Calculated properties

According to MACE-MPA-0 (machine-learned potential), the (100) facet of Rh-In-Sn compound Rh2In2Sn [P4/mbm, No. 127] (10.6 Å film) has a surface energy of 0.81 J/m².

At the SG4 level, the (100) facet of Zr-Mo compound ZrMo4 [I4/m, No. 87] (7.2 Å film) (remark: doubtful: it includes the strain energy of another functional's geometry) shows a surface energy of 2.83 J/m².